Crystal, Case, Method, Remark, Result
N vacancy with 2 H atoms added near the interface between Si₃N₄ and the polar faces of GaN, "1.4 Å deep in GaN, interface 1, Ga-face (0001) GaN/Si₃N₄", hybrid DFT (HSE06), one site in one model; the passivant doesn't stay bonded at the defect; its depth differs with its charge; this method missed its lab check, (+3/+1) charge transition level above the VBM of GaN 1.99 eV
Si on Ga's site near the interface of SiO2 on the polar faces of GaN, "3.3 Å into the GaN from interface 1, the Ga face, (0001), of GaN against SiO2, at a site bonded to 4 N", DFT (r2SCAN), one site in one model; the same calculation in HSE06 missed its lab check, (+1/0) charge transition level above the VBM of GaN 2.24 eV
interface-adjacent H interstitial in the HfO₂/GaN(0001) heterostructure, "1.0 Å into amorphous HfO₂ from interface 1, Ga face (0001) of GaN against HfO₂, bonded to 1 O at charge +1 and to 2 Hf at charge -1", hybrid DFT (HSE06), "one site in one model; a metastable level; the H stays a proton, with its electrons on the stack's own atoms; not converged with the cell's size; this method missed its lab check", (0/-1) charge transition level above the VBM of GaN 1.43 eV; CTL (0/-1) depth below the GaN CBM 1.78 eV; thermodynamic charge-state transition energy (0/-1) measured from the valence band top of amorphous HfO₂ 2.43 eV; CTL (0/-1) depth below the a-HfO₂ CBM 3.12 eV
V_Ga + H near the Al₂O₃/GaN(0001) interface, "3.4 Å deep in GaN, interface 1, Ga-face (0001) GaN/Al₂O₃", HISS, one site in one model; a metastable level in HSE06; the defect moves or rebonds away from this site; includes a wider rearrangement of the stack; the same calculation in HSE06 missed its lab check, (+3/+2) charge transition level above the VBM of GaN 2.07 eV; (+2/+1) charge transition level above the VBM of GaN 2.48 eV
Al₂SiO₅/GaN(0001) interface with a nearby nitrogen vacancy, "0.8 Å deep in GaN, interface 2, N-face (0001̄) GaN/Al₂SiO₅", hybrid DFT (HSE06), one site in one model; one charge is only metastable; this method missed its lab check, (-1/-2) charge transition level above the VBM of GaN 4.21 eV; (-2/-3) charge transition level above the VBM of GaN 4.46 eV
an N vacancy with added 2 H near the interface of pseudomorphic Al0.25Ga0.75N on GaN(0001), "1.6 Å into the GaN from interface 1, the Ga face, (0001), of GaN against Al0.25Ga0.75N", DFT (r2SCAN), one site in one model; a metastable level in HSE06; the passivant doesn't stay bonded at the defect; its depth differs with its charge; the same calculation in HSE06 missed its lab check, (+3/+2) charge transition level above the VBM of GaN 1.62 eV
gallium vacancy near the heterointerface of pseudomorphic Al₀.₅Ga₀.₅N grown on GaN(0001), "4.2 Å inside GaN from its N-polar (0001̄) interface with Al₀.₅Ga₀.₅N (interface 2), bonded to 4 N", hybrid DFT (HSE06), one site in one model; a metastable level; the defect moves or rebonds away from this site; this method missed its lab check, (+3/+2) charge transition level above the VBM of GaN 0.94 eV; CTL (+3/+2) depth below the GaN CBM 2.27 eV; (+3/+2) charge transition level above the VBM of Al₀.₅Ga₀.₅N 1.20 eV; CTL (+3/+2) depth below the Al₀.₅Ga₀.₅N CBM 2.95 eV